* BaPt<sub>4</sub>Sn<sub>4</sub> (#86): r2SCAN meta-GGA D(E<sub>F</sub>) 0.32 per eV per atom
* HfAgIn<sub>2</sub> (#123): r2SCAN meta-GGA ⟨ε<sub>2</sub>^inter⟩ (800–2500 nm) 19